{"compound": "bare InAs(110)", "system": "reaction SiH3(NiPr2) → SiH3* + NiPr2* (dissociative adsorption), 1.57 nm² cell", "method": "RPBE//r2SCAN+rVV10", "remark": "not checked against measurements", "adsorption energy before reaction (negative if bound) [eV]": 0.76, "reaction energy (from the separated reactants to the product) [eV]": 1.20, "reaction energy (from the separated reactants to the product, at the best site found) [eV]": 1.07}
{"compound": "Al(CH3)3Cl* dissociating to Al(CH3)2Cl* + CH3* on Al/Cu-terminated η2 CuAl(001) in the b < c < a axis convention", "method": "optB88-vdW//rev-vdW-DF2", "remark": "the same calculation in rev-vdW-DF2 missed its lab check; further bonds break past the saddle", "activation barrier from the adsorbed reactant [eV]": 0.14}
{"compound": "monoclinic hafnia", "system": "Mg dopant on a Hf site paired with a Cu interstitial, charge +2, spin 1/2, about C1 symmetry, nucleus: O with 2 Hf at 2.12 to 2.17 Å and 1 Mg at 2.15 Å, with the most spin", "method": "r2SCAN on HSE06 geometries", "quadrupole coupling eQVzz/h of ¹⁷O [MHz]": -12.3, "net spin on the atom (in its Voronoi cell) [electrons]": 0.689}
{"compound": "amorphous oxide of Ga and Zn in the atomic ratio 2:1", "system": "O atom (bonded to 2 Ga and 1 Zn; 2.20 Å from the defect) at an O vacancy holding one H (charge +1; as H on metal; the missing O was bonded to 2 Ga and 1 Zn; nearest metals Ga at 1.9 Å, Zn at 2.0 Å, Ga at 2.5 Å, Ga at 2.5 Å and Zn at 3.5 Å)", "method": "DFT (r2SCAN)", "remark": "such values missed their lab check; a learned potential made the glass; includes a lasting rearrangement of the glass", "quadrupole coupling C_Q of ¹⁷O [MHz]": 4.78, "field-gradient asymmetry η": 0.45}
{"compound": "Al(CH3CH(CH2)CH3)F2* on D0₂₃-ZrAl3(110) (Al-terminated)", "method": "optB88-vdW//rev-vdW-DF2", "remark": "the same calculation in rev-vdW-DF2 missed its lab check", "adsorption energy (negative if bound) [eV]": -2.20, "formation energy (against Al(s), CH4(g), HF(g) and H2(g)) [eV]": -2.62}
{"compound": "In-Ga-Zn oxide (amorphous, 1:3:6 metal atomic ratio)", "system": "Zn atom (bonded to 4 O at 1.95 to 2.05 Å), melt-quench model no. 7, without defects", "method": "DFT (r2SCAN)", "remark": "such values missed their lab check; a learned potential made the glass", "quadrupole coupling C_Q of ⁶⁷Zn [MHz]": 18.7, "field-gradient asymmetry η": 0.60}
{"compound": "formation of CrO2Cl and SiH3Cl from CrO2Cl2 and SiH3 via gas-phase abstraction", "method": "transition-state theory with Eckart tunneling on PW6B95-D3(BJ)//ωB97X-D3(BJ)", "remark": "not checked against measurements; overstated, as the saddle lies below the reactants", "log10 of the rate constant in cm³ molecule⁻¹ s⁻¹ (100 °C, high-pressure limit)": -9.6, "log10 of the rate constant in cm³ molecule⁻¹ s⁻¹ (200 °C, high-pressure limit)": -10.1, "log10 of the rate constant in cm³ molecule⁻¹ s⁻¹ (300 °C, high-pressure limit)": -10.5, "log10 of the rate constant in cm³ molecule⁻¹ s⁻¹ (400 °C, high-pressure limit)": -10.7}
{"compound": "interstitial F in the subsurface of Al-terminated RuAl(100)", "system": "4 F adatoms per cell (5.6 nm⁻²), the most weakly bound one moved to its preferred subsurface site no deeper than 2.15 Å while the rest remain adsorbed", "method": "rev-vdW-DF2", "remark": "metastable, as a structure with another adatom moved lies lower", "vibrational frequency of F in the fixed host (lowest of three modes) [cm⁻¹]": 205, "vibrational frequency of F in the fixed host (middle of three modes) [cm⁻¹]": 367, "vibrational frequency of F in the fixed host (highest of three modes) [cm⁻¹]": 372}
{"compound": "a-SiO2 with 4.1 surface OH sites per nm²", "system": "band of the antisymmetric Mo-Cl stretch of Cl bonded to Mo (one mode per cell) at the reacting site before the step O-H* + (O)2MoCl3* → (O)3MoCl2* + HCl (earlier: MoCl5 binds at O-H and loses Cl as HCl, then the grafted group loses Cl as HCl to another O-H), supercell cross-section 1.5 nm²", "method": "DFT (PBEsol)", "remark": "such values missed their lab check in r2SCAN+rVV10; one small patch, and a learned potential made the glass; less sure, as it couples to atoms that were held", "harmonic wavenumber [cm-1]": 359}
{"compound": "rhodium metal (Rh)", "space_group": "Fm-3m", "system": "substitutional Y", "method": "RPBE on r2SCAN geometries", "remark": "not checked against measurements", "solution energy (against bulk Y) [eV]": -0.91}
{"compound": "amorphous oxide of In and Ga in the atomic ratio 1:1", "system": "O atom (bonded to 2 In and 1 Ga; 1.44 Å from the defect) at interstitial H (charge +1; as a hydroxyl; nearest metals Ga at 2.4 Å, Ga at 2.7 Å, In at 2.8 Å, In at 2.8 Å and In at 2.8 Å)", "method": "DFT (r2SCAN)", "remark": "not checked against measurements; a learned potential made the glass; without the cell's charged background, about 0.2 eV higher per unit of positive charge; with the core hole its sign may differ", "initial-state O 1s binding-energy shift (relative to its element's mean in the defect-free film) [eV]": 0.32, "initial-state O 1s binding-energy shift (relative to the same atom without the defect) [eV]": 0.75}
{"compound": "elementary step Pt(acac)* + O* → Pt(CH3C(O)CHC(CH2)O)* + OH* on the Pt(111) surface", "system": "acac: acetylacetonate", "method": "optB88-vdW//rev-vdW-DF2", "remark": "the same calculation in rev-vdW-DF2 missed its lab check; the barrier may be too low, as DFT didn't follow the whole path", "activation barrier from the separately adsorbed reactants [eV]": 1.12}